Computed values

a ZrGeTe4(110) slab (Cmc2_1) (thickness t = 7.7 Å) was studied in GGA-PBE, where its CBM depth below vacuum equals 4.3 eV.
Within PBE+D3, a sheet of Zn2PI (R3m) (1-layer) (remark: doubtful) is found to have a CBM depth below vacuum of 3.3 eV.
A (100) film of GaAlN2 (thickness ≈ 10 Å, indexed as {11-20} in the underlying hexagonal cell) was studied in PBE+D3, where its CBM depth below vacuum equals 3.5 eV.
Experimentally, MoO3 (Pnma) has an electron affinity of 6.4 eV. A sheet of MoO3-II (P21/m) (2 layers) was studied in rVV10, where its CBM depth below vacuum equals 6.8 eV.
Within PBE0@PBE, a (110)-oriented surface of hieratite (K2SiF6) (thickness t = 5.7 Å) is found to have a CBM depth below vacuum of 0.8 eV.
As measured, the (110) surface of InSb (F-43m) has an electron affinity of 4.59 eV (single crystal, (110) face, photoelectric threshold minus gap). Within GGA-PBEsol, an InSb(110) slab (thickness t = 11.5 Å) is found to have a CBM depth below vacuum of 4.0 eV.
As measured, the (110) surface of GaSb (F-43m) has an electron affinity of 4.06 eV (single crystal, (110) face, photoelectric threshold minus gap). a GaSb(110) slab (thickness t = 13.0 Å) was studied in HSE06, where its CBM depth below vacuum equals 3.8 eV.
a CdSb(010) slab (Pbca) (thickness t = 8.3 Å) was studied in r²SCAN, where its CBM depth below vacuum equals 3.7 eV.